DFT-r2SCAN predicts that ReCaLi₃N₃ (space group #148) has a field gradient Vzz (N) of -2.15 ×10²¹ V/m², a field gradient's asymmetry (N) of 0.77, a quadrupole coupling size (N) of 1.06 MHz and a highest NQR line (N) of 1.00 MHz.

r2SCAN+U gives MnLaO₄ (space group #141) a field gradient Vzz (La) of -4.15 ×10²¹ V/m², a field gradient's asymmetry (La) of 0.00, a quadrupole coupling size (La) of 20.7 MHz, a highest NQR line (La) of 4.43 MHz, a field gradient Vzz (Mn) of -4.51 ×10²¹ V/m² and a field gradient's asymmetry (Mn) of 0.00.

DFT-r2SCAN gives ZnNi₂Y₇ (space group #127) a field gradient Vzz (Ni) of 4.64 ×10²¹ V/m², a field gradient's asymmetry (Ni) of 0.79, a quadrupole coupling size (Ni) of 18.2 MHz, a highest NQR line (Ni) of 9.99 MHz, a field gradient Vzz (Zn) of 0.95 ×10²¹ V/m² and a field gradient's asymmetry (Zn) of 0.00.

DFT-r2SCAN gives ZrCu2Al2 (space group I4/mmm) a field gradient Vzz (Zr) of 4.99 ×10²¹ V/m², a field gradient's asymmetry (Zr) of 0.00, a quadrupole coupling size (Zr) of 21.2 MHz, a highest NQR line (Zr) of 6.37 MHz, a field gradient Vzz (Cu) of 0.44 ×10²¹ V/m² and a field gradient's asymmetry (Cu) of 0.00.

r2SCAN+U gives strontium copper tungstate (space group #139) a field gradient Vzz (Sr) of 0.81 ×10²¹ V/m², a field gradient's asymmetry (Sr) of 0.00, a quadrupole coupling size (Sr) of 5.96 MHz, a highest NQR line (Sr) of 0.993 MHz, a field gradient Vzz (Cu) of -21.8 ×10²¹ V/m² and a field gradient's asymmetry (Cu) of 0.00.

DFT-r2SCAN gives ReFr₂F₇ (space group #15) a field gradient Vzz (Fr) of 15.0 ×10²¹ V/m², a field gradient's asymmetry (Fr) of 0.52, a field gradient Vzz (Re) of -21.7 ×10²¹ V/m², a field gradient's asymmetry (Re) of 0.38, a quadrupole coupling size (Re) of 1018 MHz and a highest NQR line (Re) of 297 MHz.

DFT-r2SCAN gives Zn₃CuLa (space group #63) a field gradient Vzz (La) of -6.29 ×10²¹ V/m², a field gradient's asymmetry (La) of 0.66, a quadrupole coupling size (La) of 31.3 MHz, a highest NQR line (La) of 6.41 MHz, a field gradient Vzz (Cu) of 4.30 ×10²¹ V/m² and a field gradient's asymmetry (Cu) of 0.22.

DFT-r2SCAN gives ZnAuSc₂ (space group #123) a field gradient Vzz (Sc) of 0.14 ×10²¹ V/m², a field gradient's asymmetry (Sc) of 0.00, a quadrupole coupling size (Sc) of 0.748 MHz, a highest NQR line (Sc) of 0.160 MHz, a field gradient Vzz (Zn) of 2.53 ×10²¹ V/m² and a field gradient's asymmetry (Zn) of 0.00.

DFT-r2SCAN gives MgCa₂AsN (space group #123) a field gradient Vzz (N) of 3.59 ×10²¹ V/m², a field gradient's asymmetry (N) of 0.00, a quadrupole coupling size (N) of 1.78 MHz and a highest NQR line (N) of 1.33 MHz.

r2SCAN+rVV10 predicts that CaAl2Si2-type Mg₂BaAs₂ has a field gradient Vzz (Ba) of -4.37 ×10²¹ V/m², a field gradient's asymmetry (Ba) of 0.00, a quadrupole coupling size (Ba) of 24.9 MHz, a highest NQR line (Ba) of 12.5 MHz, a field gradient Vzz (Mg) of 0.038 ×10²¹ V/m² and a field gradient's asymmetry (Mg) of 0.00.

r2SCAN+rVV10 gives SnGd₂I₂ (space group #164) a field gradient Vzz (Gd) of 0.56 ×10²¹ V/m², a field gradient's asymmetry (Gd) of 0.00, a quadrupole coupling size (Gd) of 17.2 MHz, a highest NQR line (Gd) of 8.62 MHz, a field gradient Vzz (Sn) of -0.84 ×10²¹ V/m² and a field gradient's asymmetry (Sn) of 0.00.

r2SCAN+rVV10 gives CdSbAt (space group #11) a field gradient Vzz (Cd) of -9.05 ×10²¹ V/m², a field gradient's asymmetry (Cd) of 0.24, a field gradient Vzz (Sb) of -31.0 ×10²¹ V/m², a field gradient's asymmetry (Sb) of 0.49, a quadrupole coupling size (Sb) of 408 MHz and a highest NQR line (Sb) of 117 MHz.

r2SCAN+rVV10 gives C₁₀H₂₂Cl₂CuN₂O₈S₂ (space group #2) a field gradient Vzz (N) of -5.79 ×10²¹ V/m², a field gradient's asymmetry (N) of 0.27, a quadrupole coupling size (N) of 2.86 MHz, a highest NQR line (N) of 2.34 MHz, a field gradient Vzz (Cu) of -3.14 ×10²¹ V/m² and a field gradient's asymmetry (Cu) of 0.16.

DFT-r2SCAN predicts that Ga₃CuGd (space group #107) has a field gradient Vzz (Gd) of 8.36 ×10²¹ V/m², a field gradient's asymmetry (Gd) of 0.00, a quadrupole coupling size (Gd) of 257 MHz, a highest NQR line (Gd) of 128 MHz, a field gradient Vzz (Cu) of -0.96 ×10²¹ V/m² and a field gradient's asymmetry (Cu) of 0.00.

DFT-r2SCAN predicts that marcasite-type iron diselenide has a field gradient Vzz (Fe) of -2.68 ×10²¹ V/m², a field gradient's asymmetry (Fe) of 0.84, a field gradient Vzz (Se) of 29.4 ×10²¹ V/m² and a field gradient's asymmetry (Se) of 0.29.

DFT-r2SCAN predicts that In₂CuBa₆N (space group #12) has a field gradient Vzz (Cu) of -0.37 ×10²¹ V/m², a field gradient's asymmetry (Cu) of 0.75, a quadrupole coupling size (Cu) of 1.94 MHz, a highest NQR line (Cu) of 1.06 MHz, a field gradient Vzz (In) of 3.56 ×10²¹ V/m² and a field gradient's asymmetry (In) of 0.75.